We ran HSEsol on As on the Te site in antifluorite Li2Te (dopant: As, 12.5%) (remark: doubtful) and found that its total magnetic moment per cell is 0.253 μ_B and its highest spin moment of any atom is 0.093 μ_B.
We ran PBEsol on N on the O site (site 1 of 2) in YScO3 (yttrium scandium oxide) in R32, No. 155 (substitution level 1/18) and found that its total magnetic moment per cell is 1 μ_B and its highest spin moment of any atom is 0.508 μ_B.